At the r²SCAN level, C at a vacancy trap site in W (tungsten) in Im3̄m, cubic (vacancies in thermal equilibrium, CH₄ and H₂ partial pressures of 1 bar each, neglecting compound formation) (remark: not checked against measurements) shows a log10 of the equilibrium concentration of dissolved C in atoms per host atom at 100 °C of -54.0, a log10 of the equilibrium concentration of dissolved C in atoms per host atom at 400 °C of -27.3 and a log10 of the equilibrium concentration of dissolved C in atoms per host atom at 800 °C of -14.6.
According to HISS, the Au-Al pair (Au(Si)–Al(Si)) in Si (silicon) (total magnetic moment 1 μB for q = -1 and 0 μB for q = -2) (remark: from an extrapolated curve; such barriers missed their lab check, and real ones can be far lower) has a classical hole-capture energy barrier from the crossing of the configuration-coordinate curves, initial charge -2 of 1.90 eV.
At the r2SCAN+rVV10 level, the ligand transfer F* + B(CH3)3 → CH3* + BF(CH3)2, which hands CH3 to a top Hf atom (originally bonded to 5 F and 3 O) on fluorinated monoclinic HfO2(-111), with 18.3 F per nm² (1.31 nm² cell) (remark: the starting site has a lower form; the surface is metastable, as it has a lower form) shows a new C–Hf bond length in the product of 2.19 Å.
According to HISS + transition-state theory with r2SCAN prefactors, interstitial H in amorphous Ga-Zn oxide (Ga:Zn = 1:5) (mean over samples) (remark: a learned potential made the glass; the activation energy is too high, to judge by measurements) has a log10 of the defect diffusion coefficient in cm²/s for charge state +1 at 100 °C of -19.3, a log10 of the defect diffusion coefficient in cm²/s for charge state +1 at 200 °C of -15.4, a log10 of the defect diffusion coefficient in cm²/s for charge state +1 at 300 °C of -12.9 and a log10 of the defect diffusion coefficient in cm²/s for charge state +1 at 400 °C of -11.2.
At the HSE level, Au replacing Si in 4H-silicon carbide (at the 2b position with 4 carbon neighbors averaging 1.89 Å away, atoms exchanged with the elements in their pure form) (remark: not checked against measurements) shows a formation energy E_f of the defect with charge -2 for a Fermi level at the top of the valence band of 10.57 eV and a formation energy E_f of the defect with charge -3 for a Fermi level at the top of the valence band of 13.19 eV.
At the LC-ωPBE level, threefold-coordinated Ge atom bonded to two Ge and one O, close to the HfO₂/Ge(001) interface (0.4 Å into the Ge from interface 2, the lower (001) face of Ge against HfO2, total charge 0, reaction: Ge• + H2 → Ge-H + H) (remark: one path at one site in one model; the released atom ends up bonded, not free; the start is hardly a minimum; not checked against measurements) shows an activation barrier in the forward direction of 0.01 eV.
At the r2SCAN+rVV10 level, the removal of one surface atom as H2O(g) on amorphous InGaZnO₄ with 6.0 HF nm⁻² adsorbed on the clean surface (simulation cell with a 1.16 nm² cross-section parallel to the surface) (remark: not checked against measurements; a rebuilt layer, which a real surface needn't reach; an upper bound; one patch of a glass that a learned potential made) shows a ΔE_rem (minimum over sites found, any ligands supplied by the surface) of 1.56 eV.
According to rev-vdW-DF2, Ir(CH₃)F₅(ads) → IrF₅(ads) + CH₃(ads) on mixed-terminated (Al/Ir) IrAl(110) (remark: this method puts whole depositions too far uphill) has a reaction energy with each species adsorbed separately of -1.27 eV.
According to HSE06-D3(BJ)//r2SCAN+rVV10, the reaction H2O(g) → OH* + H* (dissociative adsorption) at the two atoms of one dimer (bare As and bare As) on adsorbate-free GaAs(001)-β2(2×4) (dimer in the top layer, surface cell of 2.55 nm²) (remark: r2SCAN+rVV10 missed its lab check on barriers) has an Ea from the adsorbed state of 3.10 eV, an apparent barrier referenced to separated reactants of 2.27 eV and an energy barrier of the reverse step of 1.07 eV.
According to PBEsol on HSE06 geometries, the model's 7 O atoms bonded to two Hf and one Zn in the amorphous HfO2 in a stack of amorphous InGa₃Zn₂O₈ capped with amorphous HfO₂ (remark: atoms' shifts narrowly missed their lab check; one small model of the interface; includes this model's interface dipole) has an avg. initial-state O 1s CLS vs. mean BE in the a-InGa₃Zn₂O₈ interior of -0.63 eV, a lower end of the range of initial-state O 1s binding energy shifts from the average line inside the amorphous InGa₃Zn₂O₈ of -0.84 eV and an upper end of the range of initial-state O 1s binding-energy shifts from the average line inside the a-InGa₃Zn₂O₈ of -0.31 eV.
According to r2SCAN+rVV10, GaN, layered hexagonal, buckling suppressed by constraint, cation-site dopants Mg (16.7%) and Hf (16.7%) (σ = 0, single SQS configuration, Ga₃₂Mg₈Hf₈N₄₈) has a CN_eff(Ga) of 3.9, an average bond length of Ga of 1.984 Å, a CN_eff(Mg) of 4.5, an average bond length of Mg of 2.111 Å, a CN_eff(Hf) of 4.5 and an average bond length of Hf of 2.090 Å.
At the BEEF-vdW on rev-vdW-DF2 geometries level, an ordered monolayer of the carboxylic acid C11H5F17O2 (R-COOH → RCOO* + H*, R = 1H,1H,2H,2H-perfluorodecyl, H* on a surface anion) on bare α-Al2O3(0001) (2.56 molecules per nm², 1 per cell) (remark: this kind of calculation missed its lab check; such changes were mostly too negative) shows a coating-induced vacuum level shift without band bending of 0.41 eV.
At the ωB97M(2) with measured sublimation enthalpies and rev-vdW-DF2's formation energy of the solid level, the reaction 3 Al(N(CH3)2)3(g) + Ni(CH2CHCH2)Cp(g) → NiAl3(s) + 17/5 CpH(g) + 9 HCN(g) + 173/10 H2(g) (remark: the same calculation in ωB97M-V missed its lab check) shows a ΔH_rxn(298 K) of 19.79 eV.
According to PBE0-D3(BJ), the gas-phase reaction Si(GeH3)F3 → SiF3 + GeH3 has a d(Si-Ge) to the leaving ligand in the reactant of 2.355 Å, a total Wiberg-Mayer bond order to the leaving ligand of 0.91, a relaxed force constant (1/compliance constant) of the scissile bond of 173 N/m, a total Bader charge of the departing ligand in the reactant complex of 0.07 e and an electronic bond dissociation energy without fragment relaxation of 331 kJ/mol.
According to CCSD(T)//ωB97X-D3(BJ), gaseous Sb(CF3)Cl2 (name: dichloro(trifluoromethyl)antimony) (remark: not checked against measurements) has a vertical ionization energy of 10.49 eV, an adiabatic ionisation energy of 10.01 eV, a vertical electron affinity (VEA) of 0.56 eV, an adiabatic electron affinity of 1.95 eV and a vertical detachment energy of the anion of 3.65 eV.
At the GGA-PBEsol level, yttrium-doped ZrO₂ in the polar Pca2_1 phase, Y on 6.25% of cation sites with compensating V_O on 1.56% of O sites ((001)-oriented film at -1% epitaxial strain, biaxial, one Zr₃₀Y₂O₆₃ special quasirandom structure, uniform switching in which polar layers become spacers and vice versa) (remark: not checked against measurements) shows a polarisation switching barrier of 34.1 meV per formula unit, a ΔE between final and initial polarization states, E_final − E_initial, with dopants kept on their original sites of 19.5 meV per formula unit and a ½ΔP on switching, c-axis component of 50.9 μC cm⁻².
According to r2SCAN+rVV10//rev-vdW-DF2, the reaction Ni(tmeda)Cl2* + SiH3* → Ni(tmeda)Cl* + SiH3Cl* on Si-terminated NiSi2(111) (tmeda: tetramethylethylenediamine) (remark: this method puts whole depositions too far uphill) has a reaction energy with each species adsorbed separately of -0.52 eV.
According to GGA-PBEsol, randomly distributed substitutional C on N sites in TiN (titanium nitride) in Fm3̄m, cubic (N-site fraction 12%, overall site fraction 5.8/100) has a shortest C–C distance of 2.98 Å, a closest C···N contact of 2.96 Å, a closest C···Ti contact of 2.09 Å, a shortest N–N distance of 2.96 Å, a closest N···Ti contact of 2.09 Å and a shortest Ti–Ti distance of 2.94 Å.
According to HSE, a N interstitial defect in α-gallium oxide (atoms exchanged with reservoirs of the pure elements) (remark: a lower state may be missing; not checked against measurements) has a formation energy (EF = Eg/2) of 5.73 eV, a preferred defect charge q with the electron chemical potential at mid-gap of 3 e, a formation energy E_f of the defect with charge +3 for a Fermi level at the top of the valence band of -1.23 eV, a formation energy E_f of the defect with charge 0 for a Fermi level at the top of the valence band of 5.95 eV and a formation energy E_f of the defect with charge -1 for a Fermi level at the top of the valence band of 9.17 eV.
At the transition-state theory on rev-vdW-DF2//r2SCAN+rVV10 level, tetrakis(dimethylamido)hafnium adsorbed on a full inhibitor layer of N,N-dimethylaniline (bound by PhNMe2 → C8H10N* + ½ H2; 1.9 per nm²) on Ru(0001) (clean surface) (cell footprint 1.57 nm²) (remark: not checked against measurements; with estimated vibrations) shows an Arrhenius activation energy Ea,des for desorption of the intact molecule, T = 250 °C of 0.65 eV, a log10(k_des/s⁻¹) for molecular desorption at 150 °C of 11.3 and a log10(k_des/s⁻¹) for molecular desorption at 250 °C of 12.8.
At the RPBE level, Al_Ti at the coherent C54-TiSi₂(001)/O-terminated SiO₂(0001) (α-quartz) interface (one solute atom per 0.59 nm², matched at 1:1 surface cells, rotated by 0.1°, SiO₂ strained by -2.9% and -3.4%, with a the shortest axis and c the longest) (remark: the same calculation in r2SCAN missed its lab check; an idealized interface, with no sites tried inside the SiO2; the fracture surfaces are metastable; the conductor would break within itself first; the bare oxygen-rich face may have a lower form) shows a Rice-Wang change in work of separation per solute atom, solute on the TiSi₂ fracture surface (negative if embrittling) of -0.32 eV.
According to optB88-vdW//rev-vdW-DF2, CHCHCHC adsorbed on Ru/Si-terminated CsCl-type RuSi(110) (remark: the same calculation in rev-vdW-DF2 missed its lab check) has an E_form using CH₄ gas and H₂ gas as references of 5.11 eV.
According to r²SCAN, an O atom (of a hydroxyl; neighbours In at 2.27 Å (which has 5 O), In at 2.39 Å (6 O), In at 2.43 Å (6 O); H at 0.976 Å; 0.98 Å from the defect) at interstitial H (charge +1; as a hydroxyl; nearest metals In at 2.4 Å, In at 2.5 Å, In at 2.6 Å, In at 2.8 Å and In at 3.3 Å) in amorphous In-Zn mixed oxide with a molar In-to-Zn ratio of 5:1 (remark: not checked against measurements; a learned potential made the glass; without the cell's charged background, about 0.2 eV higher per unit of positive charge; with the core hole its sign may differ) has an O 1s binding energy shift without final-state effects, relative to the O average in the defect-free film of 0.63 eV and an O 1s BE shift (initial state only, same atom, defective minus pristine) of 1.12 eV.
According to B2GP-PLYP-D3(BJ)//ωB97X-D3(BJ), the gas-phase dissociative ionization e⁻ + SnCl3(acac) → SnCl3⁺ + acac + 2 e⁻ (acac: acetylacetonato) (remark: not checked against measurements) has a minimum energy thermochemically required for the reaction at 0 K of 11.90 eV.
At the rev-vdW-DF2 level, CH₃NCH₂(a) → CH₃NCH(a) + H(a) on CoSi(100)-Co/Si (remark: not checked against measurements) shows a reaction energy with each species adsorbed separately of 0.34 eV.
According to GGA-PBEsol, cleavage fracture on a (0001) plane decorated with Ti_Co substitutional defects in Co (cobalt) in P6₃/mmc, hexagonal (Ti areal density 4.78 nm⁻², i.e. 1 per 4 in-plane primitive cells, uncharged cell, interlayer spacing 1.98 Å at the cut) has a maximum atomic moment m_max at a rigid cleavage opening of 0.25 Å of 1.66 Bohr magnetons, a maximum atomic moment m_max at a rigid cleavage opening of 0.45 Å of 1.72 Bohr magnetons, a maximum atomic moment m_max at a rigid cleavage opening of 0.56 Å of 1.74 Bohr magnetons, a maximum atomic moment m_max at a rigid cleavage opening of 0.65 Å of 1.75 Bohr magnetons, a maximum atomic moment m_max at a rigid cleavage opening of 0.9 Å of 1.78 Bohr magnetons and a maximum atomic moment m_max at a rigid cleavage opening of 1.4 Å of 1.79 Bohr magnetons.
According to HSE, V_N near the SiO₂/GaN(11̄00) interface (distance from interface 2 into GaN = 1.8 Å, 4 bonds to Ga) (remark: one site in one model; one charge is only metastable; not converged with the cell's size; this method missed its lab check; includes rebonding) has an optical (vertical) defect level for charge -2 → -1, referenced to the valence band edge of GaN of 3.55 eV, a lattice relaxation energy following the vertical -2 → -1 transition of 1.25 eV and a mass-weighted displacement ΔQ between charge states -1 and -2 of 9.2 amu^½ Å.
According to PBE0-D3(BJ)//ωB97X-D3(BJ), the gas-phase dissociation CoMe(CO)4 → Co(CO)4 + CH3 (remark: not checked against measurements; the double hybrid and the other functionals disagree) has a dissociation energy at 0 K of 1.55 eV.
At the harmonic transition-state theory on r2SCAN+rVV10//rev-vdW-DF2 level, the reaction Ni(iPr-amd)2* → Ni(CH3CH(CH2)NC(CH3)NCH(CH3)CH3)(iPr-amd)* + H* on Al/Ni-terminated NiAl(110) precovered with 2.4 CH3 per nm² (1.64 nm² cell, iPr-amd: N,N'-diisopropylacetamidinate) (remark: the same calculation in rev-vdW-DF2 missed its lab check on clean surfaces' barriers; any barrier to entering the layer is left out; may be too fast, as any rise to the separated fragments isn't counted) shows a log₁₀ of the reaction probability per gas-surface collision at 300 °C, without blocking by the layer of -4.0.
According to ωB97M-V/SMD//B3LYP-D4, the first transition state in the aqueous cleavage of the Ga-O bond of [Ga(OH)3-OSi(OH)3]⁻ (a cluster model of a silicate of Ga) by HF with H3O⁺ (3 further explicit waters, etchant at 1 mol/L, its parts already together, a path on which the metal first binds the new group; at this point: Ga-F forms) has a Ga–O(leaving group) Wiberg bond index of 0.62, an IAO charge on the central Ga atom of 1.39 e, a partial charge on the leaving oxygen from intrinsic atomic orbital analysis of -1.00 e and a Wiberg bond index of the forming Ga–F bond of 0.12.
According to ωB97X-D3(BJ), gaseous La(OH)2 (name: dihydroxolanthanum) has a Hirshfeld charge on La of 0.65 e, a Hirshfeld charge per hydroxo ligand of -0.33 e, a net Hirshfeld spin population at the La site of 0.98 and a Hirshfeld spin population per hydroxo ligand of 0.01.
According to RPBE//r2SCAN+rVV10, the reaction SiMe3(NMe2) → C5H14NSi* + H* (by C-H scission; SiMe3(NMe2) = (dimethylamino)trimethylsilane) on bare WC(0001), ending in W (cell footprint 0.88 nm²) (remark: r2SCAN+rVV10 missed its lab check on barriers) has a transition-state energy referenced to the reactants at infinite separation of 1.12 eV.